## α-cristobalite SiO2(101) with 4.9 single silanols per nm², band of the Si-O stretch of OH bonded to Si and Ta (mixed with the Si-O stretch of OH bonded to Si; one mode per cell) at the reacting site before the step Ta-O-H* + HfCl4 → Ta-O-HfCl3* + HCl (earlier: TaCl5 binds at O-H and loses Cl as HCl, then H2O replaces the grafted group's Cl with OH, releasing HCl (four times)), 1.6 nm² cell
GGA-PBEsol results
remark: not checked against measurements; rough, from few k-points
absolute IR intensity A per cell (E ∥ surface, both directions summed): 570 km/mol